r²SCAN+rVV10 gives N-covered Al(100) at a coverage of 9.4 N atoms/nm², starting from the clean surface (surface area of 1.27 nm² per cell) (remark: a rebuilt layer, which a real surface needn't reach) a number of back bonds broken in the simulation cell of 48.
LAK on r²SCAN geometries predicts that an In atom (bonded to 6 O; 3.71 Å from the defect) at interstitial H (charge +1; as a hydroxyl; nearest metals Zn at 2.4 Å, Zn at 2.4 Å, Zn at 2.5 Å, Ga at 2.6 Å and Zn at 2.6 Å) in amorphous 1:3:6 indium-gallium-zinc oxide (remark: such values missed their lab check, which had only other elements; a learned potential made the glass) has a ¹¹⁵In C_Q of -289 MHz.
ωB97M-V/C-PCM//B3LYP-D4 gives the reaction in water in which H2O2, acting with HF, oxidizes the Si–Ge bond of Si(OH)3-GeH3 (a molecular model of SiGe) (+3 explicit H2O, [preassociated etchant] = 1 M, stepwise oxidation) (remark: this method missed its lab check; the change with temperature is unreliable; ωB97M-V's barriers for Ge and SiGe are far above those from measured etch rates) a log10 of the Eyring rate constant per bond (s⁻¹) at 80 °C and 1 M preassociated etchant of -4.3.
r²SCAN ΔSCF on r²SCAN+rVV10 geometries gives a Ta atom (in C8H24N4Ta; bonded to 4 N, and to 2 Ni of the surface) of reacted Ta(NMe2)5 (split into C8H24N4Ta (on Ni and Si) and C2H6N (on Ni and Si)) on pristine (010) facet of Pnma NiSi (smallest lattice constant b) (surface coverage 0.44 nm⁻²) (remark: its lab check passed, but had no case like this; the thin slab distorts; the surface is metastable, as it has a lower form; its calibration, in a metal, may not carry over; other products may be lower; less sure for a transition metal in a compound) a Ta 4f7/2 binding energy (referenced to the Fermi level, calibrated to one measured line) of 24.29 eV.
CCSD(T)//ωB97X-D3(BJ) gives the F⁻ + GeF3(OH2)⁺ ion-pair channel of gas-phase GeF4(OH2) under electron impact (remark: not checked against measurements) a thermochemical threshold at 0 K of 9.62 eV.
HSE06 hybrid DFT predicts that N on O's site near the interface of amorphous Al2O3 on amorphous InGaZnO4 (5.2 Å into the amorphous Al2O3 from interface 2, at a site bonded to 3 Al) (remark: one site in one model) has a net spin moment, q = +3 of 0.00 μB, a nearest-neighbour distance of the N atom (N–O), q = +3 of 1.392 Å and an IAO partial charge on N (charge state +3) of -0.18 e.
LAK on r²SCAN geometries predicts that an O atom (bonded to 2 Ga and 2 Zn; to 2 Ga and 1 Zn without the defect; 2.80 Å from the defect) at an O vacancy with one H 3.8 Å away (charge -1; as H on metal; the missing O was bonded to 1 In, 1 Ga and 2 Zn; the metals nearest to the vacant site are Zn at 1.6 Å, In at 1.6 Å, Zn at 2.1 Å, Zn at 2.4 Å and Ga at 2.9 Å) in amorphous In-Ga-Zn oxide (In:Ga:Zn = 1:1:4) (remark: such values missed their lab check; a learned potential made the glass; it may ionize in a larger cell; metals trap two of the electrons, and in HSE06 such forms are almost never as stable as charge +1) has a ¹⁷O quadrupole coupling constant (C_Q) of 3.20 MHz.
PBE0-D3(BJ)//ωB97X-D3(BJ) predicts that the gas-phase oxidative-addition pathway from RhH(PF3)3 + SiH4 to RhH2(SiH3)(PF3)3 (remark: the same calculation in ωB97M-V missed its lab check on activation energies; a far lower saddle may exist) has a TS enthalpy at 298 K relative to separated reactants (singlet pathway, step 2 of 2) of -48.7 kJ/mol.
rev-vdW-DF2 predicts that the loss of one O atom from adsorbed MoO2F2 to the Mo(110) surface, leaving MoOF2* and O*, at an oxygen precoverage of 10.7 atoms per nm² (in-plane cell area 1.12 nm²) (remark: this method missed its lab check on clean surfaces' barriers; the layer has a lower arrangement that the search missed; the barrier may be far too high, as the path may not begin at the reactant's lowest pose; the layer rearranges into a higher form than its reference, and a lower one may exist; the clean surface was searched harder than the layer) has a transition-state destabilization relative to the clean surface, both energies referenced to the gas (positive = less stable) of 2.27 eV.
LAK ΔSCF on r²SCAN geometries predicts that a Zr atom (bonded to 6 O at 2.03 to 2.31 Å and 1 F at 2.14 Å; bonded to the added F; 3.3 Å into the monoclinic ZrO2(010) from the electrode's outer plane) at F on O's site (2.0 Å into the monoclinic ZrO2(010) from the electrode's outer plane) in a stack of O-enriched TiN(001)/monoclinic ZrO2(010)/TiN(001) heterostructure (O excess of 5.5 nm⁻²) (remark: atoms' shifts narrowly missed their lab check; one small model of the interface; without the defect, a final state screened by an electron from the metal, up to 1 eV under the poorly screened one; a final state screened by an electron from the metal, up to 1 eV under the poorly screened one) has a ΔBE (Zr 3d, same atom, with defect minus without) of 0.14 eV.
LAK on r²SCAN geometries predicts that an O atom (bonded to 4 In; 2.90 Å from the defect) at two interstitial H from a split H2 (charge 0; as one H on metal and a hydroxyl; the metals nearest to either H are In at 1.9 Å, In at 2.0 Å, In at 2.5 Å, In at 2.6 Å and In at 2.7 Å) in amorphous 10:1:1 indium-gallium-zinc oxide (remark: such values missed their lab check; a learned potential made the glass) has a ¹⁷O quadrupole coupling constant (C_Q) of 3.52 MHz.
binary-encounter-Bethe (BEB) theory on G0W0 levels//ωB97X-D3(BJ) gives gaseous CHClBrI (name: bromochloroiodomethane) (remark: not checked against measurements) a k_ion (Maxwellian electrons, kBT = 2 eV) of 5.4e-16 m³/s, a k_ion (Maxwellian electrons, kBT = 3 eV) of 4.3e-15 m³/s, a k_ion (Maxwellian electrons, kBT = 5 eV) of 2.6e-14 m³/s and a k_ion (Maxwellian electrons, kBT = 10 eV) of 1.2e-13 m³/s.
RPBE on rescaled r²SCAN geometries predicts that a N_i center in W2C (P-31m) (N in another low-energy site, 6×W + 1×C coordination, host C moved off the lattice sites, 2.02 Å away from the nearest ideal W site) (remark: not checked against measurements; the lowest interstitial has a host atom off its site, which may take a high barrier to reach) has a site energy relative to the r2SCAN minimum, N surrounded by 6 W with displaced host C, ZPE-uncorrected of 0.03 eV.
PBEsol on r²SCAN geometries predicts that vacancy-mediated antimony diffusion in Al3Nb (I4/mmm) (Al-site substitutional–vacancy pair, vacancy also on the Al site) (remark: not checked against measurements) has a solute–vacancy binding energy (positive = attractive) of 0.75 eV.
r2SCAN meta-GGA gives ScN (Fm-3m) (tensile axis ∥ [110], all other σij = 0) (remark: on a k-mesh that may miss the band edges; past the first instability in r2SCAN) a theoretical Eg at 37.5% strain in tension of 0.00 eV.
r2SCAN meta-GGA predicts that the 10 non-hydroxyl O atoms (those within 4 Å of the defect) at interstitial H (charge +1; as a hydroxyl; nearest metals Ga at 2.4 Å, In at 2.6 Å, In at 2.7 Å, In at 3.4 Å and In at 3.6 Å) in amorphous indium gallium oxide with an atomic In:Ga ratio of 3:1 (remark: not checked against measurements; a learned potential made the glass; without the cell's charged background, about 0.2 eV higher per unit of positive charge) has a mean initial-state chemical shift in O 1s binding energy with respect to the same sites in the defect-free host of 0.18 eV.
optB88-vdW//rev-vdW-DF2 predicts that Rh(C2H4)* on Al/Rh-terminated RhAl(110) precovered with 11.9 Al*/nm² (in-plane cell area 1.01 nm²) (remark: the same calculation in rev-vdW-DF2 missed its lab check on clean surfaces) has a formation energy with Rh(s), CH4(g) and H2(g) as reference states of 0.07 eV and a change in E_ads with respect to the pristine surface (positive = less strongly bound) of -1.82 eV.
r2SCAN meta-GGA predicts that rutile GeO2 (P42/mnm) doped with Hf on 6.25% of the Ge sites (2.2×10²¹ cm⁻³) (periodic charge-neutral doping, pristine r2SCAN lattice constants, SOC not included) (remark: the same calculation in HSE06 missed its lab check) has a theoretical change in Eg with doping (host-like valence edge to host-like conduction edge) of 0.316 eV.
ωB97M-V/SMD//B3LYP-D4 predicts that the scission of the Si-N bond of Si(NH2)2(OH)-N(SiH3)2 (a Si3N4 model cluster) by H2F3⁻ in aqueous solution (plus 3 explicit H2O, etchant conc. 1 M, proceeding associatively) (remark: this method missed its lab check) has an electronic energy change on forming the reactant complex from the isolated reactants of -76.8 kJ/mol, an electronic energy of TS1 (Si–F bond formation and H transfer) relative to the separated reactants of -52.5 kJ/mol, a first-intermediate (adduct) electronic energy relative to the free reactants of -112.6 kJ/mol, an electronic energy of TS2 (2 H transfers) relative to the separated reactants of -90.7 kJ/mol, an electronic energy ΔE of intermediate 2 (adduct) referenced to the free reactants of -128.8 kJ/mol and an electronic energy of INT3 (adduct) relative to the separated reactants of -190.2 kJ/mol.
r2SCAN meta-GGA predicts that vacancy-mediated gallium diffusion in Ti2CN (I41/amd) (ordered compound, not a random alloy, X_Ti–V_Ti pair (X = migrating atom)) (remark: this method missed its lab check; diffusion in real samples may be far faster) has a diffusion activation energy at the equilibrium vacancy concentration, bulk Ti reference of 9.67 eV.
HSE06 hybrid DFT gives a Si vacancy near the interface of SiO2 on Si(001) under 1.5% biaxial tension (Δz = 2.1 Å into Si from interface 1, site with coordination 4 (all Si)) (remark: one site in one model; the defect moves or rebonds away from this site; includes a wider rearrangement of the stack; its rebonding leaves an atom further out short of a bond; this method missed its lab check; includes rebonding) a vertical CTL (-1 → 0) referenced to the Si VBM of 0.12 eV, an E_rel (q: -1 → 0, after the vertical transition) of 0.51 eV and a mass-weighted distortion ΔQ (0/-1) of 2.9 amu^½ Å.
ωB97X-D3(BJ) gives the transition structure for the gas-phase insertion reaction between VOCl3 and SiF2 to give VO(SiClF2)Cl2 (singlet pathway) a breaking V–Cl bond length of 2.17 Å, a V-Cl Mayer bond order (breaking bond) of 1.01, a d(V–Si) of the forming bond of 3.18 Å, a Mayer bond order of the incipient V···Si bond of 0.24, a d(Si–Cl) of the forming bond of 2.93 Å and a Mayer bond order of the incipient Si···Cl bond of 0.14.
r2SCAN meta-GGA predicts that Si_Y-Si_Y in cubic Y2O3 (charge +2, C1 symmetry, local vibrational mode: the 3rd highest of 8) (remark: its lab check passed, but had no case like this) has a harmonic frequency shift Δω of the defect with a ³⁰Si–³⁰Si pair relative to ²⁸Si–²⁸Si of -7.9 1/cm.
r²SCAN-D4/SMD//B3LYP-D4 predicts that Ga–P bond cleavage in Ga(OH)2(H2O)-PH2 (a cluster model of GaP) by HF in aqueous solution (extra explicit H2O: 3, etchant: 1 mol/L, pathway: direct, no adduct) (remark: this method missed its lab check; the metal has fewer neighbors than in many solids, so may react far more easily than its film; the metal may hold too few waters; ωB97M-V's barriers on metals are below measured ones) has a ΔG‡ at 25 °C (maximum rise in G from the reactants or any prior on- or off-path minimum) of 63.1 kJ/mol and a log10 of the pseudo-first-order Eyring rate constant per bond in s⁻¹ at 25 °C and 1 mol/L etchant of 1.7.
r²SCAN+rVV10 gives the reaction GeCl4(g) → GeCl3* + Cl* (dissociative adsorption; GeCl3 goes to the Ge atom and Cl to the Sn atom) at the two atoms of one dimer (bare Ge and bare Sn) on otherwise H-covered Ge(001) with a (2×1) reconstruction (A = 2.56 nm² per surface cell) (remark: not checked against measurements) an E_ads before reaction (negative = bound) of -0.47 eV and a product energy referenced to the separated reactants, at the energetically preferred site found of -2.39 eV.
transition-state theory on r²SCAN+rVV10 predicts that the reaction Si2H6 → SiH3* + SiH3* (dissociative adsorption) on m-HfO2(-111) surface, adsorbate-free (in-plane supercell area of 1.31 nm²) (remark: this method missed its lab check on barriers; a barrierless path may exist; a higher saddle may lie on the way) has a log10 of the gas-surface reaction rate per available site (s⁻¹) at a reactant partial pressure of 1 Torr and 300 °C of 4.4, a log10 of the gas-surface reaction rate per available site (s⁻¹) at a reactant partial pressure of 1 Torr and 400 °C of 3.9, a decadic logarithm of the unimolecular rate constant (s⁻¹) for reaction of the adsorbed complex at 100 °C of 5.6, a decadic logarithm of the unimolecular rate constant (s⁻¹) for reaction of the adsorbed complex at 200 °C of 7.3, a decadic logarithm of the unimolecular rate constant (s⁻¹) for reaction of the adsorbed complex at 300 °C of 8.5 and a decadic logarithm of the unimolecular rate constant (s⁻¹) for reaction of the adsorbed complex at 400 °C of 9.3.
ωB97M-V/SMD//B3LYP-D4 with no outer waters gives [AsO(C2O4)(OH)]²⁻(aq) (distorted seesaw, singlet, ligand bound by 2 carboxyl O; ligand, in any protonation state: oxalate) a net atomic charge of arsenic from intrinsic atomic orbitals of 1.28 e, an oxalate ligand IAO charge of -1.63 e, a hydroxide ligand IAO charge of -0.52 e, an IAO charge on the oxo ligand of -1.12 e and a highest IAO charge on any H atom of 0.378 e.
HSE06 hybrid DFT gives Hf_Si-Al_Si in alpha-quartz SiO2 (P3221) (charge 0, spin 1/2, about C1 symmetry, nucleus: Si with 4 O at 1.60 to 1.62 Å, 4.75 Å from the atom with the most spin) (remark: HSE06, which gave the structure, may spread the hole too far; the isotropic part lacks core polarization) a weakest principal silicon-29 hyperfine coupling of 0.35 MHz, a ²⁹Si principal hyperfine coupling constant (intermediate in magnitude) of 0.71 MHz and a largest-magnitude principal value of the ²⁹Si hyperfine tensor of 0.75 MHz.
optB88-vdW//rev-vdW-DF2 gives the reaction Ru(acac)2(CO)2* → Ru(acac)2(CO)* + CO* on Ru(10-15) precovered with 1.2 acac per nm² (1.69 nm² cell, acac: acetylacetonate) (remark: the same calculation in rev-vdW-DF2 missed its lab check on clean surfaces' barriers; any barrier to entering the layer is left out) a transition-state level on the energy profile, with the gas-phase reactant as zero of -2.59 eV.
ωB97X-D3(BJ) gives gaseous BH(iPr)2⁺ (doublet, cation of: diisopropylborane) a lowest Hirshfeld spin population on one isopropyl ligand of 0.39 and a highest Hirshfeld spin population on one isopropyl ligand of 0.42.
RPBE-D3//r²SCAN+rVV10 gives CF2 adsorbed on hydroxylated monoclinic ZrO2(-111), with 2.3 terminal OH, 2.3 bridging OH and 2.3 H2O per nm² (coverage 0.75 per nm², reacted: CHF2 (with H from the surface, on O and Zr)) (remark: not checked against measurements; other products may be lower) a reactive chemisorption energy, gas-phase reference (negative = exothermic) of -2.88 eV.
r²SCAN on HSE06 geometries gives a Re_Ga center in ZnGaInO4 (P2/m) (Ga and Zn ordered in rows, charge +2, spin 1, about Cs symmetry, nucleus: O with 1 Re at 1.96 Å and 3 In at 2.25 to 2.31 Å, 1.96 Å from the atom with the most spin) a ¹⁷O CQ of -2.32 MHz and a site spin magnetisation (Voronoi-cell integration) of 0.121 electrons.